formula  symmetry  method  hole polaron mass [m_e]
CdZnSi2As4  I-4  DFT-r2SCAN  0.35
monoclinic BaMoN₃  C2/m, No. 12  DFT-r2SCAN  2.6